1. Ir1 Ti2 V2 (I4/mmm, no. 139): PBEsol formation energy per atom -0.4 eV/atom
2. O6 Sc1 Sn2 Ta1 (Amm2, no. 38): TASK computed E$_{gap}$ 3.6 eV
3. Hg3 Se7 Zn4 (I$\bar{4}$m2, no. 119): PET-OMAD-S (machine-learned potential) atomic volume 25 Å3/atom
4. HfNb3CN3 (Amm2): PBEsol Debye temperature from elastic constants 632.6 K
5. Cd1 Li1 P1 (R$\bar{3}$m, no. 166): r²SCAN atomic volume 19 Å3/atom
6. In1 N1 Pb1 (P4/nmm, no. 129): r2SCAN+rVV10 density of electronic states g(E) within roughly 0.2 eV on either side of the Fermi level 0.309 states/eV per atom
7. Ca2 In1 Zn2 (Immm, no. 71): r2SCAN+SOC density of electronic states g(E) within roughly 0.2 eV on either side of the Fermi level 0.431 states/eV per atom
8. Pb3 S2 Se1 (I4/mmm, no. 139), under an applied pressure of 1 GPa: HSE06 ΔV/V$_0$ -1.756 %
9. Ge1 Sb1 Sc1 (P4/nmm, no. 129): r²SCAN mass per unit volume 6.179 g/cm^3, mean nearest-neighbour (NN) spacing 2.865 Å, lattice parameter a 3.800 Å, c lattice constant 8.910 Å, average Sc-site bond length (9 nearest neighbors) 2.978 Å
10. In1 S1 Tl1 (Cmcm, no. 63), -0.8% equibiaxial strain in (001): PBEsol frequency of the lowest Γ-point optical mode (negative values denote imaginary frequencies) 32.18 cm-1
11. Lu2ZrInO (P4/mmm): MACE-MPA-0 (machine-learned potential) elastic tensor component C$_{44}$ 56.30 GPa, VRH Poisson's ratio 0.277, polycrystalline longitudinal sound velocity 4.156 km s⁻¹, polycrystalline transverse sound velocity 2.307 km s⁻¹, Debye temperature from elastic constants 281.5 K
12. Br1 Cl3 Sb4 Se4 (P3m1, no. 156), -1.2% uniaxial strain parallel to [1$\bar{1}$00]: r2SCAN+D3(BJ) lattice parameter a 7.920 Å, c lattice constant 6.248 Å, mass per unit volume 4.799 g/cm^3, mean nearest-neighbour (NN) spacing 2.787 Å, shortest Sb nearest-neighbour distance 2.732 Å, distance from Sb to its farthest first-shell neighbor 3.019 Å
13. Sn5S2Se2Te (R3m): HISS electron effective mass 0.27 m_0
14. ordered HgSe$_{0.4}$Te$_{0.6}$ (I$\bar{4}$m2, no. 119): r²SCAN formation energy per atom -0.2 eV/atom
15. Pt6 Si4 Ti1 (P$\bar{6}$m2, no. 187): HSE06 atomic volume 15 Å3/atom
16. mercury(II) molybdate (HgMoO$_4$) (C2/c, no. 15), -1.2% equibiaxial strain in (100): PBEsol E$_{strain}$ 1.037 meV per atom, mean in-plane stress (negative in compression) -1.035 GPa
17. Cs3RbPb4I12 (Pm): HSE06 (remark: doubtful: it includes the strain energy of another functional's geometry) ΔH$_{mix}$ relative to CsPbI$_3$ (Pnma) and RbPbI$_3$ (Pnma) -0.092 meV per atom
18. ordered InP$_{0.5}$Sb$_{0.5}$ (C2/m, no. 12): BEEF-vdW density of electronic states g(E) within roughly 0.2 eV on either side of the Fermi level 0.505 states/eV per atom, average band velocity magnitude at E$_F$ 7.280 10⁵ m/s, VRH shear modulus G 18.36 GPa, E$_{VRH}$ 49.07 GPa, VRH Poisson's ratio 0.336, polycrystalline longitudinal sound velocity 3.468 km s⁻¹
19. B2 Ba1 Hf1 O6 (R$\bar{3}$, no. 148): LAK (remark: doubtful: it includes the strain energy of another functional's geometry) formation energy per atom -3.3 eV/atom
20. Ga2SiTe (I-42d), -1% uniaxial strain along [001]: r²SCAN (remark: without LO-TO splitting) highest optical phonon frequency at Γ 408 cm-1
21. Ca1 Ge3 S4 (Pm, no. 6), +2.4% equibiaxial strain in (010): r2SCANh computed minimum direct energy gap 1.218 eV
22. Cd1 Mg3 S1 Te3 (R3m, no. 160): PET-MAD-S 1.6 (machine-learned potential) elastic tensor component C$_{44}$ 12.94 GPa, VRH Poisson's ratio 0.340, polycrystalline longitudinal sound velocity 3.876 km s⁻¹, polycrystalline transverse sound velocity 1.908 km s⁻¹, Debye temperature from elastic constants 202.9 K
23. Ca3AlN3 (P4/mmm), +2% uniaxial strain along [001]: PBEsol density of electronic states g(E) within roughly 0.2 eV on either side of the Fermi level 0.375 states/eV per atom, E$_{strain}$ 2.266 meV per atom, axial stress under uniaxial loading (tensile positive) 2.247 GPa
24. Pt1 Rh1 Si2 Ti2 (P$\bar{6}$m2, no. 187): LDA formation energy per atom -0.9 eV/atom